Simulation summary

Within LAK on r2SCAN geometries, an O atom (bonded to 1 Ga and 3 Zn; to 1 Ga and 2 Zn without the defect; 3.70 Å from the defect) at an O vacancy (charge +2; the missing O was bonded to 1 In and 3 Zn; nearest metals Zn at 1.8 Å, Zn at 2.4 Å, Zn at 2.5 Å, Zn at 2.9 Å and In at 3.2 Å) in amorphous InGaZnO_x (In/Ga/Zn molar ratio 5/1/6) (remark: such values missed their lab check; a learned potential made the glass) is found to have a ¹⁷O quadrupolar coupling constant C_Q of -3.55 MHz. Within LAK on r2SCAN geometries, an O atom (bonded to 2 In, 1 Ga and 1 Zn at 1.88 to 2.25 Å) in amorphous InGaZnO_x (In/Ga/Zn molar ratio 2/2/1) (defect-free, melt-quenched sample 2) (remark: such values missed their lab check; a learned potential made the glass) is found to have a ¹⁷O quadrupolar coupling constant C_Q of 1.61 MHz. An O atom (bonded to 1 In, 1 Ga and 1 Zn; 3.30 Å from the defect) at an O vacancy holding one H (charge -1; as H on metal; the missing O was bonded to 2 In and 2 Zn; nearest metals Zn at 2.0 Å, In at 2.3 Å, In at 2.4 Å, Ga at 2.5 Å and Zn at 2.6 Å) in amorphous In-Ga-Zn oxide (In:Ga:Zn = 3:1:1) was studied in HSE06 on r2SCAN geometries (remark: such values missed their lab check; a learned potential made the glass; it may ionize in a larger cell; metals trap two of the electrons, and in HSE06 such forms are almost never as stable as charge +1), where its ¹⁷O quadrupolar coupling constant C_Q equals 4.36 MHz. Within LAK on r2SCAN geometries, an O atom (bonded to 4 Zn; 3.13 Å from the defect) at interstitial H (charge -1; as H on metal; nearest metals Zn at 1.7 Å, Zn at 1.8 Å, In at 2.7 Å, Zn at 2.7 Å and Zn at 2.9 Å) in amorphous In-Zn oxide (In:Zn = 1:3) (remark: such values missed their lab check; a learned potential made the glass; usually not the lowest form at this charge) is found to have a ¹⁷O quadrupolar coupling constant C_Q of 2.17 MHz.